When ordered SrS0.25Se0.75 [No. 166] is calculated with mBJ, the calculated energy band gap is 3.22 eV.